Compound & System & Theory & Remark & Result \\
\hline
SiGe (F-43m) with Bi on 6.25% of the Ge sites (1.5×10²¹ cm⁻³) & ordered alloy, periodic array of neutral dopants, at the undoped r2SCAN lattice, no spin-orbit coupling & TASK on r2SCAN geometries & not checked against measurements & number of free electrons per dopant 1 \\
ZnO (space group P63mc) doped with 2.6×10²¹ cm⁻³ Hf (6.25% of the Zn sublattice) & without spin-orbit coupling, periodic arrangement of neutral dopant atoms, undoped bulk r2SCAN cell dimensions & DFT (r2SCAN) & not checked against measurements & number of free electrons per dopant 2 \\
F-43m InAs host with tellurium incorporated at 1.56% of the arsenic lattice positions (2.8×10²⁰ cm⁻³) & neutral dopants in a periodic supercell, lattice constants fixed at the undoped r2SCAN+rVV10 values, without SOC & LAK on r2SCAN geometries & not checked against measurements & number of free electrons per dopant 1 \\
heavily doped InGaZnO4 (R3m) in which 3.1×10²¹ cerium atoms per cm³ replace 25% of the gallium atoms & crystalline, Ga and Zn in distinct layers, ordered neutral dopants, lattice constants fixed at pristine r2SCAN values, SOC neglected & TASK on r2SCAN geometries & not checked against measurements; one dopant per cell can't show mixed charge states; dopant states pin the Fermi level, so the carrier count is an estimate & number of free electrons per dopant 0.14 \\
Te-doped InP (F-43m, 6.25% of P sites substituted, 1.2×10²¹ cm⁻³) & neutral dopants in a periodic supercell, lattice constants fixed at the undoped r2SCAN+rVV10 values, without SOC & HSE06 on r2SCAN geometries & not checked against measurements & number of free electrons per dopant 1; calculated band gap of the undoped host 1.389 eV \\
crystalline silicon (Fd-3m) doped to 1.5×10²¹ cm⁻³ with substitutional tellurium (3.12 atomic percent) & without spin-orbit coupling, periodic arrangement of neutral dopant atoms, undoped bulk r2SCAN cell dimensions & DFT (r2SCAN) & not checked against measurements & number of free electrons per dopant 2 \\
3C-SiC (F-43m) with As on 1.56% of the Si sites (7.6×10²⁰ cm⁻³) & periodic array of neutral dopants, at the undoped r2SCAN lattice, no spin-orbit coupling & DFT (r2SCAN) & not checked against measurements & number of free electrons per dopant 1 \\
ZnO (space group P63mc) doped with 2.6×10²¹ cm⁻³ Sc (6.25% of the Zn sublattice) & without spin-orbit coupling, periodic arrangement of neutral dopant atoms, undoped bulk r2SCAN cell dimensions & HSE06 on r2SCAN geometries & not checked against measurements & number of free electrons per dopant 1; calculated band gap of the undoped host 2.514 eV \\
Si (Fd-3m) with As on 3.12% of the Si sites (1.5×10²¹ cm⁻³) & periodic array of neutral dopants, at the undoped r2SCAN lattice, no spin-orbit coupling & DFT (r2SCAN) & not checked against measurements & number of free electrons per dopant 1 \\
Fd-3m Si_(1−x)Sb_x with x = 1.56% (7.7×10²⁰ substitutional Sb atoms per cm³) & without spin-orbit coupling, periodic arrangement of neutral dopant atoms, undoped bulk r2SCAN cell dimensions & LAK on r2SCAN geometries & not checked against measurements & number of free electrons per dopant 1 \\
InGaZnO4 (R3m) with Hf on 25% of the Ga sites (3.1×10²¹ cm⁻³) & crystal with Ga and Zn in separate layers, periodic array of neutral dopants, at the undoped r2SCAN lattice, no spin-orbit coupling & DFT (r2SCAN) & not checked against measurements & number of free electrons per dopant 1 \\
tantalum-doped β-Ga2O3 (C2/m) at a doping level of 6.3×10²⁰ cm⁻³ (1.67% of the gallium sites) & neutral impurity under periodic boundary conditions, site surrounded by 6 O, cell held at the undoped r2SCAN lattice, without spin-orbit coupling & TASK on r2SCAN geometries & not checked against measurements; one dopant per cell can't show mixed charge states & number of free electrons per dopant 1 \\
Si3Ge (P-4m2) doped with antimony to 7.5×10²⁰ cm⁻³ (6.25% of the germanium sites) & ordered-alloy model without spin-orbit coupling, periodic arrangement of neutral dopant atoms, undoped bulk r2SCAN cell dimensions & LAK on r2SCAN geometries & not checked against measurements & number of free electrons per dopant 1 \\
F-43m 3C-SiC with 0.926% As occupancy of the Si site (4.5×10²⁰ cm⁻³) & without spin-orbit coupling, periodic arrangement of neutral dopant atoms, undoped bulk r2SCAN cell dimensions & TASK on r2SCAN geometries & not checked against measurements & number of free electrons per dopant 1 \\
In2O3:Cl (Ia-3, 4.17% of O sites, [Cl] = 1.9×10²¹ cm⁻³) & without spin-orbit coupling, periodic arrangement of neutral dopant atoms, undoped bulk r2SCAN cell dimensions & LAK on r2SCAN geometries & not checked against measurements & number of free electrons per dopant 1 \\
GaN (P63mc) with Ge on 6.25% of the Ga sites (2.7×10²¹ cm⁻³) & periodic array of neutral dopants, at the undoped r2SCAN lattice, no spin-orbit coupling & DFT (r2SCAN) & not checked against measurements & number of free electrons per dopant 1 \\